rev-vdW-DF2 gives the elementary step AlH<sub>2</sub>* + NiCl<sub>2</sub>* → AlH<sub>2</sub>Cl* + NiCl* on Al-terminated Ni<sub>2</sub>Al<sub>3</sub>(10-11) a Ni–Cl distance in the transition state, breaking bond of 2.63 angstrom, a r(Al···Cl) of the newly forming bond in the transition structure of 3.13 angstrom, a magnitude of the imaginary frequency at the transition state in the rigid-slab approximation of 109 1/cm, a net Bader charge of the adsorbate at the transition state of -3.46 e and a ΔE<sub>ZPE</sub>‡ for the forward reaction of -0.01 eV.